{"formula": "Hf(OtBu)4 adsorbed on TiN(111), with a full layer of O in the places of the next N", "case": "adsorbed without dissociation, 0.68/nm²", "xc": "vdW-DF2", "remark": "an idealized termination; a bond of the surface opens", "shortest bond length between an O atom of the adsorbate and an Ti atom of the surface [Å]": 2.07}